Computed values

According to r²SCAN, RhTe (P21/c) has an optical dielectric constant (real part, 633 nm) of 1.2 and an optical dielectric constant (imaginary part, 633 nm) of 23.
According to r²SCAN, InAlRuO6 (P-31c) has a mean Bader effective charge QB of In of 2.06 e, a mean Bader effective charge QB of Al of 2.59 e, a mean Bader effective charge QB of Ru of 2.27 e and a mean Bader effective charge QB of O of -1.15 e.